First-principles data

compound	system	functional	remark	¹⁴N NQCC [MHz]	N↑ − N↓ in the atom's Voronoi cell [electrons]
β-silicon nitride	defect pair of H at an interstitial site and the N vacancy, charge +1, spin 1/2, on the N site with 3 Si at a mean 1.73 Å, about Cs symmetry, nucleus: N with 3 Si at 1.70 to 1.73 Å, 4.67 Å from the atom with the most spin	r²SCAN on HSE06 geometries	this charge is never the stable one	-2.00	0.035
GaN (gallium(III) nitride)	N interstitial, charge +2, spin 1/2, about C1 symmetry, nucleus: N with 1 N at 1.18 Å and 2 Ga at 2.12 to 2.17 Å, part of the defect and with the most spin	r²SCAN on HSE06 geometries	-	4.45	0.548
AlN (aluminum nitride)	N interstitial, charge 0, spin 1/2, about Cs symmetry, nucleus: N with 4 Al at 1.85 to 1.92 Å, 3.72 Å from the atom with the most spin, mean of 2 alike	r²SCAN on HSE06 geometries	-	-0.64	0.021